Computed values

According to PET-OMat, Reuss's bound at 300 K (on a structure that the potential relaxed and DFT didn't), Li₂Ni₅ZnAl₂ in R3m has a MLIP-predicted bulk modulus (Reuss average) at 300 K of 118 GPa.
According to r2SCAN+rVV10, CrSCl in Pmmn has an average volume per atom of 20 Å³/atom.
At the DFT-r2SCAN level, Cs₂PoSeS in Cc shows a crystal density of 5.05 g/cm³, an energy above the lowest-energy combination of other phases of 18 meV atom⁻¹ and an E_coh of 2.80 eV per atom.
At the DFT-r2SCAN level, Au4Zn3Al5 in P-43m shows a computed energy gap of 0.0 eV.
According to DFT-r2SCAN, SrGa₂Br₆ in Pnma has an optical dielectric constant calculated with r2SCAN of 3.44.
At the DFT-PBEsol level, YThP₂ in P4/mmm shows an average volume per atom of 23 Å³/atom.
At the r2SCAN+rVV10 level, Na₄BaBi₂ in R3m shows a net magnetic moment μ of 0.0 Bohr magnetons per atom.
According to r2SCAN+rVV10, CsRbSnClF₃ in Pnma has a crystal density of 4.03 g/cm³, an energy above the lowest-energy combination of other phases of 54 meV atom⁻¹ and an E_coh of 3.87 eV per atom.
At the DFT-r2SCAN level, Hf₂Mo₃Zn in P4/mmm shows an E_f of -0.1 eV per atom.
At the DFT-PBEsol level, W(PO₄)N in Cmc2₁ shows a net magnetic moment μ of 0.0 Bohr magnetons per atom.
At the DFT-r2SCAN level, LiCa₂LuSe₄ in Cmmm shows an ε_inf of 5.48.
At the DFT-r2SCAN level, K₄Nb₃SbO₁₂ in R3m shows a hydrostatic piezoelectric strain constant of 13.7 pC/N, a minimum principal strain per unit electric field along the polar axis of 3.8 pC/N, a maximum shear piezoelectric coefficient of 37.2 pC/N and a maximum thickness-shear mode (TSM) coupling k² of 28.2 %.